Relaxed structures from a DFT study of interstitial C near the interface of SiO2 on the polar faces of 4H-SiC (model 3)

They can include metastable forms and reference structures, such as a clean host or a free molecule. Learned potentials proposed many of the starting structures, and made any amorphous part.

A periodic cell (C92H8O62Si119, charge +2), relaxed in r2SCAN:
281
Lattice="11.0972 0 0 -0.4268 11.089 0 -0.2774 0.1456 26.3739" pbc="T T T"
C 4.132 4.509 0.609
C 3.275 7.495 0.59
C 0.041 0.058 0.739
C 8.036 0.795 0.661
C 5.032 1.531 0.687
C 1.963 2.19 0.74
C 10.132 3.017 0.717
C 7.137 3.769 0.669
C 1.158 5.227 0.735
C 5.514 9.652 0.669
C 9.3 5.972 0.782
C 6.315 6.715 0.752
C 0.335 8.178 0.782
C 8.512 8.989 0.809
C 2.419 10.415 0.835
Si 3.72 2.758 1.222
Si 9.775 1.268 1.26
Si 6.74 2.032 1.296
Si 0.729 3.503 1.32
Si 8.852 4.247 1.307
Si 5.856 4.988 1.3
Si 2.867 5.747 1.259
Si 8.032 7.209 1.33
Si 5.016 7.948 1.292
Si 4.192 10.89 1.269
Si -0.102 6.461 1.354
Si 2.028 8.665 1.368
Si 10.232 9.451 1.392
Si 7.178 10.191 1.357
Si 1.628 0.551 1.609
C 9.73 1.278 3.191
C 6.728 2.023 3.19
C 3.724 2.763 3.156
C 0.748 3.5 3.219
C 8.856 4.237 3.206
C 5.862 4.982 3.191
C 2.885 5.732 3.173
C -0.097 6.46 3.243
C 8.017 7.218 3.22
C 5.011 7.943 3.191
C 7.166 10.165 3.232
C 4.17 10.89 3.189
C 2.039 8.668 3.256
C 10.176 9.427 3.274
C 1.615 0.545 3.402
Si 6.301 0.3 3.833
Si 8.439 2.51 3.822
Si 5.438 3.256 3.806
Si 2.459 4.001 3.813
Si 10.566 4.736 3.844
Si 7.578 5.475 3.824
Si 4.585 6.216 3.819
Si 6.725 8.434 3.833
Si 3.744 9.171 3.846
Si 3.345 1.049 3.87
Si 0.311 1.794 3.891
Si 1.61 6.944 3.857
Si 9.726 7.697 3.863
Si 0.767 9.888 3.93
Si 8.879 10.654 3.857
C 6.3 0.293 5.734
C 8.435 2.509 5.729
C 5.441 3.252 5.716
C 2.461 3.996 5.726
C 10.571 4.735 5.747
C 7.578 5.471 5.727
C 4.586 6.214 5.723
C 6.722 8.427 5.735
C 3.74 9.171 5.748
C 3.328 1.042 5.764
C 0.318 1.785 5.779
C 1.61 6.947 5.756
C 9.719 7.692 5.762
C 0.759 9.899 5.809
C 8.867 10.646 5.757
Si 6.723 2.018 6.339
Si 8.862 4.238 6.344
Si 5.865 4.98 6.334
Si 8.006 7.196 6.349
Si 1.609 0.551 6.385
Si 9.71 1.283 6.369
Si 3.74 2.769 6.355
Si 0.756 3.51 6.37
Si 2.886 5.716 6.358
Si -0.097 6.459 6.37
Si 5.015 7.934 6.353
Si 2.04 8.666 6.388
Si 10.14 9.413 6.392
Si 7.154 10.148 6.355
Si 4.171 10.892 6.366
C 6.72 2.011 8.236
C 8.868 4.239 8.238
C 5.86 4.977 8.232
C 8.008 7.193 8.243
C 1.601 0.549 8.294
C 9.712 1.276 8.257
C 3.731 2.764 8.251
C 0.757 3.504 8.274
C 2.879 5.715 8.261
C -0.094 6.464 8.271
C 5.01 7.929 8.252
C 2.033 8.669 8.287
C 10.139 9.414 8.296
C 7.151 10.14 8.256
C 4.161 10.887 8.26
Si 7.152 3.745 8.828
Si 10.983 0.055 8.907
Si 8.009 0.778 8.861
Si 5.003 1.53 8.862
Si 2.036 2.276 8.904
Si 10.143 2.996 8.869
Si 4.151 4.481 8.872
Si 1.176 5.228 8.898
Si 9.294 5.97 8.865
Si 6.303 6.703 8.852
Si 3.307 7.43 8.891
Si 0.325 8.184 8.911
Si 8.43 8.906 8.89
Si 5.44 9.652 8.87
Si 2.457 10.397 8.89
C 7.153 3.745 10.701
C 6.305 6.704 10.742
C 8.008 0.766 10.756
C 4.992 1.526 10.763
C 2.036 2.278 10.839
C 10.142 2.984 10.766
C 4.138 4.48 10.779
C 1.168 5.225 10.815
C 9.307 5.972 10.762
C 3.299 7.423 10.809
C 0.327 8.196 10.844
C 8.427 8.891 10.813
C 5.433 9.646 10.771
C 2.452 10.398 10.801
C 10.547 11.146 10.841
Si 6.72 2.017 11.289
Si 8.867 4.237 11.305
Si 5.866 4.976 11.3
Si 1.6 0.546 11.399
Si 9.674 1.294 11.446
Si 0.725 3.501 11.419
Si 2.867 5.7 11.445
Si -0.097 6.463 11.439
Si 8.008 7.144 11.416
Si 5.018 7.912 11.377
Si 2.052 8.676 11.423
Si 10.114 9.416 11.431
Si 7.143 10.134 11.377
Si 4.166 10.885 11.381
Si 3.757 2.772 11.45
C 6.714 1.992 13.11
C 8.89 4.248 13.133
C 5.843 4.98 13.123
C 1.603 0.556 13.34
C 0.701 3.502 13.331
C 5.016 7.881 13.263
C 7.124 10.107 13.263
C 4.178 10.881 13.294
C 9.641 1.307 13.444
C 2.863 5.695 13.405
C -0.073 6.478 13.373
C 8.005 7.1 13.356
C 2.084 8.696 13.386
C 10.09 9.43 13.403
C 3.774 2.778 13.467
Si 6.32 0.333 13.783
Si 6.726 8.346 13.843
Si 0.746 9.905 13.767
Si 3.354 1.018 13.882
Si 0.281 1.783 13.925
Si 8.274 2.661 13.888
Si 5.647 3.302 13.899
Si 10.488 4.758 13.883
Si 7.521 5.261 13.881
Si 4.628 6.138 13.859
Si 2.393 3.969 13.998
Si 1.637 6.98 14.013
Si 9.687 7.653 13.981
Si 3.855 9.154 13.967
Si 8.744 10.659 13.996
C 7.152 3.736 15.125
O 6.431 0.531 15.411
O 10.149 4.855 15.511
O 4.819 5.925 15.475
H 9.706 7.693 15.469
O 6.686 8.238 15.47
O 3.381 0.82 15.567
O 0.478 1.744 15.579
O 4.197 9.134 15.612
O 8.453 10.633 15.643
O 2.076 3.863 15.654
O 1.761 7.28 15.652
C 0.496 9.869 15.757
H 7.159 3.742 16.211
Si 1.126 2.879 16.542
Si 5.531 8.711 16.501
Si 7.1 11.065 16.472
O 0.153 9.881 16.826
Si 3.03 0.899 17.068
Si 10.454 4.957 17.094
Si 4.682 6.015 17.075
Si 1.855 6.792 17.207
O 6.27 9.922 17.292
O 0.55 5.943 17.444
O 7.909 1.155 17.482
O -0.028 3.494 17.468
O 3.136 5.874 17.48
O 5.193 7.498 17.512
O 2.141 2.08 17.584
O 5.446 4.8 17.792
O 9.299 5.551 18.049
O 2.936 10.809 18.012
O 1.836 7.929 18.36
Si 7.621 1.647 18.98
O 7.059 3.164 18.971
Si 5.75 4.082 19.213
O 10.551 7.68 19.424
Si 9.653 6.306 19.482
O 6.53 0.691 19.726
O 4.514 3.124 19.672
Si 0.952 8.247 19.71
Si 2.638 10.575 19.651
O 9.026 1.582 19.773
O 1.186 9.876 19.8
O 3.856 9.608 20.027
O 8.219 6.717 20.067
O 3.068 0.968 20.269
O 6.026 5.224 20.309
O 10.477 5.203 20.348
O 5.912 7.871 20.527
Si 6.801 6.551 20.816
Si 3.916 2.221 20.898
O 1.449 7.688 21.144
Si 4.844 8.919 21.13
Si 6.336 0.606 21.357
Si 9.112 1.688 21.386
O 5.101 1.558 21.767
O 2.996 3.107 21.847
O 9.455 3.199 21.777
Si 10.385 4.51 21.816
O 5.643 10.162 21.801
O 10.178 0.657 22.003
O 7.669 1.244 21.994
O 2.786 5.725 22.108
O 3.879 8.112 22.119
Si 2.499 7.3 22.331
O 7.096 6.356 22.391
O 0.712 4.144 22.451
Si 2.301 4.295 22.686
O 9.648 5.578 22.75
O 8.737 9.649 23.247
Si 8.268 5.993 23.442
Si 9.515 11.059 23.449
O 2.011 7.63 23.868
O -0.114 11.007 24.113
O 2.691 4.237 24.261
O 8.674 7.286 24.297
Si 8.059 8.747 24.415
O 9.044 0.853 24.453
O 7.806 4.893 24.499
O 6.451 8.616 24.509
O 5.289 4.171 24.599
O 7.124 2.43 24.653
O 3.96 9.137 24.688
O 5.979 11.102 24.651
O 4.08 6.437 24.758
Si 3.933 4.857 25.128
Si 3.169 7.759 25.064
Si 7.603 1 25.182
Si 6.763 3.882 25.191
Si 5.395 9.681 25.188
Si 0.832 0.391 25.559
O 1.373 1.966 25.693
O 8.54 9.447 25.782
O 1.753 10.544 25.784
H 4.761 1.658 25.962
H 9.888 3.186 25.992
H 0.83 5.367 26.01
H 6.055 6.858 26.03
H 9.06 6.132 26.068
H 0.059 8.335 26.058

A periodic cell (C92H8O62Si119, charge +2, net moment 2 μB), relaxed in r2SCAN:
281
Lattice="11.0972 0 0 -0.4268 11.089 0 -0.2774 0.1456 26.3739" pbc="T T T"
C 4.128 4.502 0.593
C 3.278 7.493 0.57
C 0.034 0.044 0.73
C 8.032 0.786 0.658
C 5.035 1.529 0.679
C 1.976 2.156 0.71
C 10.135 3.003 0.71
C 7.137 3.764 0.659
C 1.165 5.209 0.724
C 6.314 6.709 0.74
C 5.511 9.647 0.66
C 9.302 5.961 0.771
C 0.335 8.168 0.766
C 8.508 8.979 0.799
C 2.425 10.431 0.801
Si 3.732 2.764 1.223
Si 9.758 1.26 1.266
Si 6.743 2.031 1.295
Si 0.714 3.501 1.333
Si 8.846 4.242 1.306
Si 5.855 4.984 1.291
Si 2.871 5.743 1.256
Si 8.028 7.2 1.325
Si 5.017 7.943 1.286
Si 4.206 10.89 1.272
Si -0.107 6.449 1.352
Si 2.022 8.647 1.361
Si 10.219 9.434 1.394
Si 7.173 10.183 1.356
Si 1.594 0.533 1.622
C 3.725 2.757 3.147
C 9.734 1.27 3.186
C 6.731 2.018 3.184
C 0.755 3.489 3.211
C 8.861 4.231 3.199
C 5.864 4.977 3.18
C 2.889 5.73 3.164
C -0.091 6.454 3.233
C 8.021 7.211 3.212
C 5.014 7.938 3.182
C 2.044 8.669 3.24
C 7.169 10.158 3.227
C 4.173 10.887 3.183
C 10.181 9.42 3.267
C 1.617 0.538 3.4
Si 6.306 0.295 3.837
Si 8.44 2.506 3.827
Si 5.443 3.254 3.808
Si 2.467 4 3.819
Si 10.566 4.733 3.849
Si 7.58 5.471 3.826
Si 4.59 6.213 3.821
Si 6.727 8.427 3.837
Si 3.751 9.166 3.848
Si 3.352 1.045 3.873
Si 0.309 1.789 3.901
Si 1.615 6.94 3.859
Si 9.726 7.689 3.868
Si 0.767 9.878 3.939
Si 8.879 10.646 3.863
C 6.308 0.288 5.73
C 8.443 2.506 5.724
C 5.448 3.251 5.707
C 2.469 3.995 5.72
C 10.58 4.732 5.74
C 7.585 5.469 5.722
C 4.594 6.212 5.718
C 1.618 6.947 5.75
C 6.729 8.421 5.731
C 3.747 9.168 5.743
C 3.336 1.04 5.758
C 0.327 1.782 5.776
C 9.726 7.688 5.757
C 0.767 9.894 5.808
C 8.876 10.641 5.753
Si 6.73 2.016 6.341
Si 8.87 4.237 6.349
Si 5.873 4.978 6.342
Si 1.62 0.547 6.397
Si 9.719 1.278 6.375
Si 3.749 2.768 6.361
Si 0.766 3.509 6.378
Si 2.897 5.716 6.367
Si -0.088 6.458 6.379
Si 8.014 7.193 6.36
Si 5.022 7.93 6.364
Si 2.051 8.663 6.402
Si 10.15 9.407 6.404
Si 7.163 10.141 6.362
Si 4.179 10.887 6.375
C 6.728 2.012 8.224
C 3.742 2.766 8.243
C 8.879 4.242 8.232
C 5.871 4.979 8.23
C 8.021 7.195 8.245
C 1.615 0.547 8.289
C 9.725 1.274 8.251
C 0.77 3.507 8.266
C 2.892 5.718 8.258
C -0.083 6.465 8.27
C 5.02 7.926 8.255
C 2.046 8.666 8.29
C 10.153 9.411 8.295
C 7.165 10.133 8.252
C 4.172 10.884 8.258
Si 7.163 3.746 8.83
Si 11 0.051 8.917
Si 8.015 0.776 8.851
Si 5.011 1.529 8.866
Si 2.05 2.276 8.912
Si 10.155 2.999 8.866
Si 4.162 4.482 8.883
Si 1.191 5.231 8.907
Si 9.306 5.973 8.879
Si 6.317 6.705 8.866
Si 3.319 7.43 8.919
Si 0.341 8.184 8.931
Si 8.45 8.905 8.911
Si 5.454 9.649 8.879
Si 2.467 10.394 8.909
C 8.011 0.765 10.729
C 10.157 2.99 10.75
C 7.168 3.748 10.695
C 6.326 6.708 10.749
C 5.002 1.527 10.752
C 2.053 2.282 10.822
C 4.153 4.482 10.778
C 1.185 5.234 10.809
C 9.32 5.979 10.771
C 3.313 7.425 10.834
C 0.349 8.194 10.849
C 8.463 8.896 10.833
C 5.453 9.643 10.773
C 2.462 10.397 10.805
C -0.53 11.146 10.832
Si 6.727 2.018 11.278
Si 8.883 4.241 11.31
Si 5.881 4.977 11.306
Si 1.619 0.554 11.433
Si 9.678 1.291 11.398
Si 0.75 3.51 11.41
Si 8.024 7.153 11.448
Si 5.036 7.911 11.399
Si 7.166 10.134 11.368
Si 4.176 10.884 11.386
Si 3.768 2.773 11.465
Si 2.881 5.694 11.477
Si -0.079 6.467 11.458
Si 2.058 8.686 11.481
Si 10.169 9.42 11.477
C 6.723 1.995 13.093
C 8.909 4.251 13.134
C 5.864 4.983 13.123
C 1.62 0.585 13.319
C 9.627 1.309 13.348
C 0.716 3.515 13.292
C 5.042 7.882 13.285
C 7.156 10.115 13.273
C 4.197 10.873 13.273
C 3.799 2.778 13.45
C 2.874 5.672 13.444
C -0.056 6.477 13.376
C 8.023 7.116 13.403
C 2.084 8.71 13.412
C 10.19 9.436 13.448
Si 6.323 0.335 13.749
Si 0.263 1.796 13.843
Si 8.837 10.649 13.844
Si 3.372 1.023 13.924
Si 8.282 2.661 13.865
Si 5.647 3.299 13.89
Si 10.518 4.753 13.892
Si 7.539 5.258 13.893
Si 4.642 6.131 13.871
Si 6.739 8.367 13.882
Si 2.394 3.909 14.049
Si 1.653 6.988 14.037
Si 9.732 7.665 14.013
Si 3.84 9.149 13.954
Si 0.838 9.988 14.06
C 7.162 3.723 15.116
O 6.42 0.55 15.375
O 3.44 0.84 15.547
O 0.074 1.847 15.455
O 10.204 4.826 15.517
O 4.901 5.936 15.479
H 9.742 7.668 15.496
O 6.697 8.46 15.527
O 4.141 9.108 15.6
O 2.041 3.616 15.676
O 1.749 7.196 15.67
O 1.038 10.236 15.703
C 8.56 10.534 15.958
H 7.161 3.728 16.202
Si 1.002 2.635 16.527
Si 5.436 8.749 16.529
Si 2.413 0.159 16.601
O 9.384 10.091 16.665
Si 6.796 11.172 16.655
Si 10.499 4.873 17.109
Si 4.702 6.009 17.076
Si 1.85 6.744 17.225
O 1.693 1.429 17.334
O 5.997 10.006 17.416
O 7.679 1.322 17.532
O -0.021 3.41 17.509
O 3.16 5.844 17.452
O 0.582 5.854 17.504
O 5.195 7.501 17.512
O 5.492 4.83 17.821
O 2.743 10.536 17.822
O 9.307 5.484 18.022
O 1.83 7.842 18.41
Si 7.517 1.748 19.08
O 7.02 3.269 19.192
Si 5.668 4.158 19.283
Si 9.616 6.257 19.448
O 10.504 7.633 19.421
Si 2.579 10.534 19.439
O 4.43 3.201 19.689
Si 0.906 8.213 19.708
O 6.454 0.731 19.766
O 8.952 1.596 19.8
O 1.148 9.827 19.817
O 3.824 9.618 19.94
O 8.162 6.653 20.013
O 3.071 0.936 20.085
O 10.415 5.155 20.349
O 5.87 5.331 20.367
O 5.931 7.97 20.513
Si 3.815 2.186 20.809
Si 6.756 6.612 20.799
Si 4.773 8.957 21.067
O 1.365 7.625 21.159
Si 6.233 0.63 21.387
Si 9.038 1.689 21.413
O 4.993 1.589 21.757
O 2.852 3.027 21.786
O 9.397 3.186 21.843
Si 10.334 4.497 21.822
O 5.522 10.191 21.826
O 10.126 0.657 21.999
O 7.595 1.234 22.029
O 3.835 8.089 22.046
O 2.775 5.681 22.096
Si 2.47 7.262 22.284
O 7.085 6.441 22.38
O 0.655 4.155 22.49
Si 2.258 4.251 22.644
O 9.61 5.582 22.751
O 8.735 9.63 23.244
Si 8.236 6.019 23.422
Si 9.5 11.044 23.429
O 2.02 7.592 23.851
O -0.12 10.998 24.102
O 2.682 4.196 24.228
O 8.669 7.279 24.324
Si 8.057 8.739 24.413
O 9.053 0.82 24.472
O 7.743 4.932 24.485
O 6.45 8.622 24.518
O 5.266 4.099 24.602
O 7.174 2.437 24.653
O 3.955 9.123 24.678
O 5.964 11.114 24.657
O 4.096 6.404 24.75
Si 3.18 7.728 25.024
Si 3.917 4.82 25.093
Si 7.605 0.993 25.175
Si 6.755 3.877 25.175
Si 5.385 9.683 25.172
Si 0.794 0.38 25.548
O 1.399 1.95 25.707
O 8.545 9.444 25.781
O 1.777 10.607 25.787
H 4.766 1.657 25.953
H 9.888 3.174 25.985
H 0.835 5.346 25.999
H 6.056 6.852 26.019
H 0.05 8.321 26.041
H 9.056 6.124 26.056

A periodic cell (C92H8O62Si119, charge -1, net moment 1 μB), relaxed in r2SCAN:
281
Lattice="11.0972 0 0 -0.4268 11.089 0 -0.2774 0.1456 26.3739" pbc="T T T"
C 4.14 4.5 0.613
C 3.29 7.483 0.577
C 0.053 0.049 0.727
C 8.048 0.788 0.656
C 5.043 1.523 0.683
C 1.975 2.182 0.734
C 10.145 3.009 0.708
C 7.142 3.761 0.664
C 1.171 5.218 0.729
C 6.329 6.706 0.745
C 5.525 9.644 0.661
C 9.313 5.962 0.77
C 0.348 8.168 0.772
C 8.526 8.981 0.803
C 2.429 10.406 0.82
Si 3.732 2.749 1.227
Si 9.788 1.26 1.26
Si 6.75 2.023 1.298
Si 0.742 3.494 1.319
Si 8.862 4.237 1.302
Si 5.865 4.981 1.303
Si 2.879 5.739 1.263
Si 8.046 7.2 1.326
Si 5.029 7.938 1.287
Si 4.203 10.881 1.268
Si -0.09 6.451 1.351
Si 2.043 8.654 1.359
Si 10.245 9.442 1.39
Si 7.19 10.182 1.354
Si 1.641 0.541 1.601
C 9.746 1.269 3.181
C 6.743 2.014 3.183
C 3.74 2.752 3.151
C 0.764 3.49 3.209
C 8.87 4.228 3.194
C 5.877 4.973 3.185
C 2.901 5.724 3.167
C -0.081 6.451 3.231
C 8.034 7.208 3.209
C 5.027 7.933 3.181
C 2.056 8.658 3.242
C 7.182 10.156 3.222
C 4.185 10.88 3.179
C 10.194 9.418 3.263
C 1.631 0.535 3.389
Si 6.318 0.29 3.836
Si 8.456 2.501 3.824
Si 5.455 3.246 3.812
Si 2.475 3.991 3.817
Si 10.581 4.726 3.844
Si 7.595 5.466 3.826
Si 4.602 6.208 3.823
Si 6.742 8.424 3.835
Si 3.761 9.161 3.847
Si 3.361 1.038 3.873
Si 0.328 1.784 3.892
Si 1.626 6.935 3.858
Si 9.743 7.687 3.863
Si 0.784 9.878 3.929
Si 8.896 10.645 3.859
C 6.32 0.283 5.724
C 8.454 2.499 5.719
C 5.463 3.242 5.708
C 2.481 3.985 5.717
C 10.59 4.724 5.733
C 7.598 5.46 5.717
C 4.608 6.205 5.716
C 1.631 6.937 5.745
C 9.738 7.682 5.748
C 6.743 8.417 5.724
C 3.762 9.162 5.737
C 8.887 10.636 5.746
C 3.349 1.031 5.755
C 0.338 1.774 5.767
C 0.779 9.888 5.796
Si 6.745 2.007 6.35
Si 5.887 4.97 6.343
Si 1.629 0.54 6.393
Si 9.73 1.272 6.376
Si 3.763 2.758 6.361
Si 0.775 3.499 6.375
Si 8.883 4.228 6.352
Si 2.908 5.706 6.365
Si -0.078 6.448 6.372
Si 8.027 7.185 6.356
Si 5.038 7.926 6.363
Si 2.062 8.657 6.392
Si 10.161 9.402 6.399
Si 7.174 10.14 6.363
Si 4.194 10.881 6.377
C 9.734 1.265 8.244
C 6.746 1.998 8.231
C 3.759 2.753 8.237
C 8.893 4.227 8.231
C 5.885 4.965 8.225
C 2.907 5.706 8.248
C 8.031 7.18 8.23
C 5.038 7.922 8.245
C 7.175 10.131 8.242
C 1.626 0.539 8.276
C 0.78 3.495 8.257
C -0.072 6.452 8.251
C 2.06 8.659 8.268
C 10.16 9.402 8.279
C 4.189 10.876 8.254
Si 7.177 3.732 8.839
Si 8.037 0.761 8.883
Si 5.029 1.518 8.877
Si 2.063 2.269 8.906
Si 10.169 2.98 8.882
Si 4.176 4.468 8.884
Si 1.202 5.221 8.897
Si 9.319 5.961 8.873
Si 6.328 6.692 8.864
Si 3.335 7.425 8.903
Si 0.353 8.173 8.913
Si 8.447 8.896 8.901
Si 5.473 9.645 8.897
Si 2.481 10.387 8.9
Si -0.519 11.133 8.915
C 7.182 3.73 10.699
C 6.332 6.688 10.738
C 8.04 0.747 10.762
C 5.022 1.514 10.76
C 2.069 2.276 10.802
C 10.174 2.965 10.762
C 4.168 4.463 10.775
C 1.201 5.223 10.787
C 9.336 5.961 10.755
C 3.331 7.421 10.796
C 0.359 8.182 10.805
C 8.443 8.875 10.784
C 5.476 9.639 10.783
C 2.477 10.393 10.78
C -0.527 11.134 10.806
Si 6.754 1.994 11.306
Si 8.902 4.221 11.31
Si 5.894 4.961 11.314
Si 1.619 0.545 11.403
Si 0.767 3.5 11.409
Si 2.9 5.698 11.443
Si -0.059 6.462 11.437
Si 8.034 7.14 11.431
Si 5.05 7.905 11.396
Si 2.069 8.68 11.445
Si 10.133 9.398 11.425
Si 4.189 10.87 11.4
Si 9.706 1.258 11.49
Si 3.78 2.749 11.476
Si 7.198 10.118 11.463
C 6.754 1.97 13.115
C 8.927 4.231 13.126
C 5.874 4.96 13.131
C 1.618 0.574 13.252
C 0.758 3.524 13.288
C 5.061 7.869 13.269
C 10.132 9.369 13.255
C 7.219 10.105 13.343
C 4.204 10.868 13.279
C 2.903 5.694 13.373
C -0.03 6.465 13.357
C 8.034 7.085 13.358
C 2.11 8.706 13.356
C 9.695 1.296 13.452
C 3.805 2.744 13.483
Si 6.362 0.291 13.789
Si 3.325 0.958 13.923
Si 0.324 1.801 13.898
Si 8.329 2.624 13.884
Si 5.677 3.269 13.907
Si 10.536 4.749 13.864
Si 7.56 5.247 13.877
Si 4.656 6.132 13.856
Si 9.74 7.678 13.933
Si 6.779 8.37 13.872
Si 3.862 9.143 13.945
Si 0.718 9.919 13.882
Si 2.441 3.968 13.994
Si 1.684 7.006 13.985
Si 9.113 10.644 14.318
C 7.194 3.72 15.118
O 6.293 0.557 15.409
H 9.738 7.722 15.419
C -0.119 10.363 15.441
O 3.183 0.635 15.529
O 0.357 2.026 15.519
O 10.164 4.835 15.491
O 4.786 5.887 15.482
O 6.683 8.215 15.505
O 2.158 3.917 15.648
O 1.883 7.274 15.613
O 4.187 9.091 15.588
O 8.296 10.716 15.796
H 7.197 3.722 16.204
Si 5.497 8.699 16.497
Si 6.923 11.125 16.511
Si 1.2 2.929 16.551
O 0.461 10.734 16.633
Si 2.309 0.433 16.865
Si 10.488 5.021 17.056
Si 4.612 6.005 17.074
Si 1.838 6.876 17.176
O 0.428 6.186 17.34
O 6.146 9.937 17.323
O 7.637 1.265 17.513
O 2.05 1.923 17.477
O 0.146 3.672 17.529
O 3.068 5.894 17.517
O 5.152 7.478 17.512
O 5.368 4.797 17.828
O 9.297 5.519 18.047
O 2.746 10.754 17.98
O 1.83 7.955 18.394
Si 7.472 1.696 19.026
O 6.968 3.227 19.154
Si 5.637 4.138 19.275
Si 9.633 6.293 19.46
O 10.521 7.669 19.472
Si 2.579 10.582 19.567
Si 0.926 8.254 19.72
O 6.418 0.721 19.797
O 8.909 1.575 19.775
O 4.411 3.21 19.787
O 1.152 9.86 19.919
O 3.818 9.629 20.005
O 8.189 6.682 20.055
O 3.052 0.939 20.301
O 5.901 5.331 20.332
O 10.445 5.19 20.357
O 5.945 7.98 20.521
Si 6.762 6.614 20.793
Si 3.836 2.206 20.929
O 1.42 7.619 21.147
Si 4.795 8.962 21.098
Si 6.25 0.637 21.417
Si 9.044 1.675 21.375
O 5.042 1.616 21.845
O 9.428 3.174 21.787
Si 10.338 4.501 21.811
O 2.878 3.033 21.916
O 5.538 10.195 21.863
O 10.136 0.655 21.98
O 7.622 1.229 22.039
O 2.79 5.68 22.124
O 3.877 8.07 22.075
Si 2.498 7.265 22.298
O 7.056 6.428 22.382
O 0.652 4.182 22.508
Si 2.25 4.275 22.71
O 9.574 5.552 22.746
O 8.755 9.641 23.243
Si 8.211 6.015 23.422
Si 9.518 11.062 23.427
O 2.037 7.598 23.857
O -0.107 11.024 24.093
O 2.647 4.246 24.294
O 8.674 7.283 24.294
Si 8.074 8.749 24.41
O 9.054 0.833 24.458
O 7.711 4.944 24.493
O 6.467 8.63 24.51
O 5.247 4.087 24.611
O 7.174 2.442 24.651
O 3.976 9.118 24.677
O 5.976 11.116 24.659
O 4.113 6.409 24.758
Si 3.192 7.733 25.045
Si 3.919 4.833 25.133
Si 7.615 0.999 25.181
Si 6.741 3.873 25.191
Si 5.401 9.683 25.183
Si 0.839 0.387 25.547
O 1.384 1.96 25.685
O 8.563 9.441 25.777
O 1.761 10.54 25.768
H 4.771 1.653 25.958
H 9.902 3.175 25.983
H 0.848 5.358 26.004
H 6.068 6.845 26.024
H 0.072 8.326 26.048
H 9.072 6.122 26.055
